When the neutral Se(S) defect in SnSSe (space group P-3m1, #164) (pure-element reservoirs, 24-atom supercell) is calculated with PBE+D3(BJ), the defect formation energy is 0.23 eV.